Computed values

PBEsol on HSE06 geometries run on α-quartz SiO2 [P3_221, trigonal], (N_O–B_Si) defect complex, charge 0, spin 1, about C1 symmetry (remark: the ground state is unsure; HSE06, which gave the structure, may spread the hole too far) finished: total spin population on the B atoms = -0.01 electrons, total spin population on the N atoms = 1.59 electrons, total spin population on the O atoms = 0.39 electrons, total spin population on the Si atoms = 0.03 electrons
r²SCAN+rVV10 run on pseudomorphic Al on bare TiN(111), ending in Ti (remark: this method missed its lab check on wetting; the slab's magnetism may be an artefact) finished: differential formation energy per atom of monolayer 1, unstrained bulk metal reference (wetting if negative) = -0.93 eV, formation energy per atom of monolayer 2 relative to the unstrained bulk metal = -0.04 eV, formation energy per atom of monolayer 3 relative to the unstrained bulk metal = 0.04 eV, change in surface energy on adding the first monolayer, relative to the bulk metal = -1.92 J/m², binding energy per atom of the first monolayer relative to free atoms (positive = bound) = 4.67 eV
HSE06-D3(BJ)//r²SCAN+rVV10 run on amorphous HfO2 with 6.7 OH/nm², reaction O-[C4H12NSi]* + HfCp(OMe)3 → O-Hf(C5H5)(OMe)2* + [C4H12NSi]OMe (HfCp(OMe)3 = (cyclopentadienyl)trimethoxohafnium) at a full inhibitor layer of bis(dimethylamino)dimethylsilane (bound by SiMe2(NMe2)2 + H* → SiC4H12N* + C2H7N; 1.7 per nm²), less one molecule per cell,, 1.19 nm² cell (remark: not checked against measurements; one patch of a glass that a learned potential made) finished: transition-state energy relative to the separated reactants = 0.03 eV, activation energy from the adsorbed state = 2.04 eV, reaction energy from the separated reactants to the adsorbed products = -0.27 eV, overall reaction energy, separated reactants to separated products = 0.73 eV
optB88-vdW//r²SCAN+rVV10 run on bare Co(0001) surface, reaction [C6H5N]H* + CoCp2 → [C6H5N]Co(C5H5)* + CpH (CoCp2 = bis(cyclopentadienyl)cobalt) at a full inhibitor layer of aniline (bound by aniline → C6H6N* + ½ H2; 2.0 per nm²), 1.47 nm² cell (remark: not checked against measurements; a spectator ligand has slipped on or left its metal; its electronic state is in doubt) finished: activation energy from the adsorbed state = 1.73 eV
CCSD(T)//ωB97X-D3(BJ) run on gas-phase dissociative electron attachment e⁻ + SiCpF → SiCp + F⁻ (remark: not checked against measurements) finished: 0 K thermochemical threshold energy = 2.97 eV
transition-state theory on rev-vdW-DF2//r²SCAN+rVV10 run on bare Ru(0001) surface, reaction Ru(EtCp)2 → C14H17Ru* + H* (by C-H scission; Ru(EtCp)2 = bis(ethylcyclopentadienyl)ruthenium) at a full inhibitor layer of methoxytrimethylsilane (bound by SiMe3(OMe) → SiC4H11O* + ½ H2; 2.5 per nm²), 1.57 nm² cell, gas at 10 Pa (remark: not checked against measurements; an unconfirmed saddle; with estimated vibrations) finished: kB T² d ln k/dT for the reaction from the adsorbed state at 250 °C = 1.12 eV, log10 of the surface reaction rate constant relative to the adsorbed state, k in s⁻¹, T = 250 °C = 2.1, lg(k_rev/s⁻¹), T = 250 °C = 4.1, log10 γ (γ = reaction probability per collision) at 250 °C = -11.5
PBEsol run on bare Cu(111), band of the symmetric C-H stretch of CH3 bonded to C (one mode per cell) at the reacting site after the step EtSH → SEt* + H* (EtSH dissociates at a bond to H), 0.9 nm² cell (remark: not checked against measurements; the product may have lower forms) finished: integrated IR absorption intensity per cell, polarised along the surface normal = 0.7 km/mol
PBE0-D3(BJ) run on the gas-phase reaction Bi(OiPr)3 + H2O → Bi(OH)(OiPr)2 + iPrOH (remark: not checked against measurements) finished: reaction enthalpy at 298 K = 4.5 kJ/mol, ΔrS(298 K, 1 bar) = 55 J/(mol K)
rev-vdW-DF2 run on reaction AlH(N(CH3)2)2* → Al(N(CH3)2)2* + H* on Al/Co-terminated CoAl(110) (remark: this method missed its lab check) finished: forward activation barrier from the adsorbed reactant = 0.09 eV, ETS relative to the gas-phase reactant = -3.21 eV
rev-vdW-DF2 run on RuF3 adsorbed on Al-terminated RuAl(100) precovered with 11.2 F per nm², 1.07 nm² cell (remark: the surface itself rearranges; the layer rearranges into a higher form than its reference, and a lower one may exist) finished: smallest bond length between Ru of the adsorbate and Al of the surface = 2.50 Å, shortest Ru-Ru bond length at the adsorbate/surface interface = 2.91 Å, smallest bond length between F of the adsorbate and Al of the surface = 1.75 Å, length of the longest Ru-F bond within the adsorbed species = 2.12 Å
PBEsol run on H on O's site in a stack of monoclinic ZrO2(010) between TiN(001) electrodes, 1.8 Å from the electrode's outer plane at interface 1, at a site bonded to 1 Ti + 2 Zr, 9.2×10¹³ per cm² (remark: one site in one model; the oxide holds a little charge at the Fermi level; only its sign was checked against measurements) finished: change in electron barrier height, ΔΦB,n (positive = higher EWF) = -0.04 eV
rev-vdW-DF2 with HSE06 band edges run on wurtzite InN, Ce_In defect, with the pure elements as reservoirs (remark: an unsure finite-size correction; not checked against measurements) finished: midgap formation energy = -3.65 eV, defect charge state q (EF at midgap) = 1 e
HSE06 run on HfO2:Si (P21/c monoclinic, Si on 6.25% of cation sites) with the dopants filling neighbouring cation layers in turn, the layers normal to the b axis of the polar phase, stress-free, Hf30Si2O64 cell (remark: not checked against measurements) finished: theoretical energy band gap (counting any defect levels) = 5.83 eV
DD-r²SCAN run on InGaZnO4 (indium gallium zinc oxide) [P2/m, monoclinic], (Zn_Ga–Zn_Ga) defect complex, with its cations ordered, in its lowest form at each charge (remark: not checked against measurements) finished: defect relaxation volume in charge state -1 at EF = E_VBM = 5.9 Å³, charge-state -1 relaxation volume, Fermi level pinned to the conduction band edge = 2.3 Å³
r2SCAN run on amorphous mixed oxide of indium, gallium and zinc in the atomic proportions 10:1:1, O atom (bonded to 3 In and 1 Zn; 3.70 Å from the defect) at interstitial H (charge +1; as a hydroxyl; nearest metals In at 2.5 Å, In at 2.7 Å, Zn at 2.7 Å, In at 2.9 Å and In at 3.1 Å) (remark: not checked against measurements; a learned potential made the glass; without the cell's charged background, about 0.2 eV higher per unit of positive charge; with the core hole its sign may differ) finished: O 1s binding energy shift without final-state effects, relative to the O average in the defect-free film = 0.11 eV, ΔEB(O 1s, initial state) with respect to the same site in the defect-free cell = 0.06 eV
r²SCAN+rVV10 run on bare W(110) surface, reaction HfCpCl3 → Hf(C5H5)Cl2* + Cl* (HfCpCl3 = trichloro(cyclopentadienyl)hafnium) at a full inhibitor layer of butanethiol (bound by BuSH → C4H9* + S* + ½ H2; 2.7 per nm²), less one molecule per cell,, 1.48 nm² cell (remark: not checked against measurements) finished: transition-state energy relative to the separated reactants = -1.49 eV, activation energy from the adsorbed state = 0.36 eV, reaction energy from the separated reactants to the adsorbed products = -1.91 eV
rev-vdW-DF2//r²SCAN+rVV10 run on TiN (100) surface, bare before adsorption, with 8.4 × 10¹⁴ H atoms/cm² adsorbed, reaction H(g) → H(surface), 0.71 nm² cell (remark: not checked against measurements; a rebuilt layer, which a real surface needn't reach) finished: mean ΔE_rxn from zero up to this coverage = -2.37 eV
HSE06-D3(BJ)//r²SCAN+rVV10 run on clean GaAs(001)-c(4×4)β, reaction Zn(CH3)2(g) → ZnCH3* + CH3* (dissociative adsorption) at the two atoms of one dimer (bare As and bare As), the dimer is the middle one of its block, 1.28 nm² cell (remark: not checked against measurements; other bonds change too) finished: reaction energy relative to the separated reactants = -1.37 eV
HSE06 ΔSCF on r²SCAN geometries run on amorphous mixed oxide of indium, gallium and zinc in the atomic proportions 1:1:4, Ga atom (neighbours O at 1.84, 1.84 and 1.84 Å; H at 1.65 Å; nearest metal Zn at 3.09 Å; 1.65 Å from the defect) at an O vacancy holding one H (charge -1; as H on metal; the missing O was bonded to 2 Ga and 1 Zn; nearest metals Ga at 1.8 Å, Zn at 1.9 Å, Ga at 2.7 Å, Ga at 3.1 Å and Ga at 3.4 Å) (remark: not checked against measurements; a learned potential made the glass; it may ionize in a larger cell; metals trap two of the electrons, and in HSE06 such forms are almost never as stable as charge +1; without the cell's charged background, about 0.2 eV higher per unit of positive charge) finished: EB(Ga 2p) − ⟨EB(Ga 2p, defect-free film)⟩ = -0.13 eV
PBEsol run on perovskite CaTiO3 supercell of 8 formula units with 1 Ca replaced by Ti and another 1 Ca removed, lowest arrangement found, stress-free, space group Pmm2, pseudocubic axes a ≤ b ≤ c (remark: not checked against measurements) finished: a-axis length = 3.739 Å, b-axis length = 3.765 Å, lattice parameter c = 3.865 Å, volume per formula unit = 54.42 Å³, average inter-octahedral bond angle at the shared anions = 149.5 degrees
CCSD(T) with measured sublimation enthalpies and rev-vdW-DF2's formation energy of the solid run on the reaction 2 NiCp2(g) + SiH3N(CH3)2(g) → Ni2Si(s) + 4 CpH(g) + CH3NCH2(g) finished: enthalpy of reaction at 298 K = -0.79 eV
RPBE-D3//r²SCAN+rVV10 run on AlMe2Cl adsorbed on bare Cu2O(111), coverage 0.81 per nm², intact (remark: not checked against measurements; counts from the monomer, though the vapour can be largely dimers; the surface is metastable, as it has a lower form; at best metastable, as a reacted form is lower in r2SCAN+rVV10) finished: adsorption energy (negative if bound) = -2.50 eV
DD-RSH-CAM run on zinc blende GeSi, Cr_Si defect (remark: may be too deep; unreliable, as a larger cell changes the relaxation energy greatly; this method missed its lab check on levels) finished: mean phonon energy ħω for hole capture at q = -1 = 25 meV
BEEF-vdW on rescaled rev-vdW-DF2 geometries run on Nb_Al defect 2.2 Å beneath the Al/Ir-terminated (110) surface of IrAl (remark: the same calculation in rev-vdW-DF2 missed its lab check on pure metals) finished: substitutional formation energy E_form (Nb supplied by solid niobium, Al removed to solid aluminum) = 1.01 eV, energy of the impurity at this site relative to the same kind of site 4.4 Å deep (negative means more stable here) = -0.64 eV
rev-vdW-DF2//r²SCAN+rVV10 run on CF2 on GaN(0001) terminated by a 3:1 mix of OH and H2O on the top Ga atoms, coverage 0.95 per nm², reacted: CHF2 (with H from the surface, on O) (remark: not checked against measurements; the slab has an unscreened polarization field; the surface is metastable, as it has a lower form; other products may be lower) finished: E_ads for reactive adsorption from the gas phase (negative if exothermic) = -2.81 eV
RPBE ΔSCF on r²SCAN+rVV10 geometries run on pristine Rh(111), Mo atom (in C4MoO4; bonded to 4 C and O, and to 4 Rh of the surface) of reacted Mo(CO)6 (split into C4MoO4 (on Rh) and 2 × CO (on Rh)), coverage 1.01 per nm² (remark: its lab check passed, but had no case like this; its calibration, in a metal, may not carry over; other products may be lower; less sure for a transition metal in a compound) finished: Mo 3d5/2 XPS peak position on a Fermi-referenced binding-energy scale calibrated with one measured line = 227.51 eV
ωB97X-D3(BJ) run on gaseous AsO2Br, name: bromodioxoarsenic finished: As–O distance (center to ligand) = 1.597 Å, distance between the arsenic and bromine atoms = 2.257 Å, angle subtended at As by Br and O = 113 degrees, angle between two As–O bonds = 134 degrees
LAK on r²SCAN geometries run on non-crystalline In-Zn oxide of metal composition In:Zn = 5:1, In atom (neighbours O at 2.05, 2.07, 2.16, 2.17 and 2.22 Å; nearest metal Zn at 2.91 Å; 4.12 Å from the defect) at interstitial H (charge 0; as H on metal; nearest metals Zn at 1.7 Å, In at 2.1 Å, In at 3.0 Å, In at 3.1 Å and In at 3.2 Å) (remark: a learned potential made the glass; the structure isn't a minimum in HSE06; this form is never the stable one in HSE06) finished: atomic s spin population ρs in the PAW sphere = -0.002 electrons, l = 1 projected spin population in the atom's PAW augmentation sphere = 0.000 electrons, spin-up minus spin-down d occupation in the atom's PAW sphere = 0.000 electrons
PBE0-D3(BJ)//ωB97X-D3(BJ) run on gas-phase dissociative electron attachment e⁻ + Mn(allyl)2 → Mn(allyl)⁻ + allyl (remark: not checked against measurements; a ground state's spin is unsure) finished: 0 K thermochemical threshold energy = 1.47 eV
rev-vdW-DF2 run on gaseous Ga2(C6H14NO)2(Me)4 (C6H14NO has SMILES CNCC(C)(C)C[O-]), from the crystal with space group P21/c, 2 formula units per primitive cell, hypothetical packing copied from the Al analogue finished: magnitude of the molecular dipole = 0.00 D, average Ga-O bond distance = 2.045 Å, average Ga-C bond distance = 1.984 Å, average Ga-N bond distance = 2.424 Å
ωB97M-V//ωB97X-D3(BJ) run on gas-phase bond fission of SiCl3(O2CH) yielding SiCl2(O2CH) + Cl (remark: not checked against measurements) finished: BDE(0 K) = 4.84 eV
B2GP-PLYP-D3(BJ)//ωB97X-D3(BJ) run on gaseous B(CF3), name: (trifluoromethyl)boron (remark: not checked against measurements) finished: EA (vertical) = 0.82 eV, electron affinity E(optimized neutral) − E(optimized anion) = 1.04 eV, vertical detachment energy of the anion = 1.23 eV